First-principles data

LDA gives TaMoSe4 [Cm] a density of states within about 0.2 eV of the Fermi level of 0.537 states/eV per atom.
rVV10 gives ScGe2InTe5 [P3m1] (-0.5% biaxial strain in the (0001) plane) a theoretical band gap of 0.00 eV.
WC gives ordered Hf0.75Zr0.25O2 [Pmm2] (+0.75% isotropic strain within the (100) plane) (remark: doubtful: the result may have an error that comes from the set-up or the analysis) a mean electron effective mass of 0.98 electron masses.
PET-OMat-S (machine-learned potential) gives TaVO5 [P21/m] (uniaxial [100] strain of -2%) an energy relative to the unstrained cell of 3.281 meV/atom and a uniaxial stress, positive in tension of -5.164 GPa.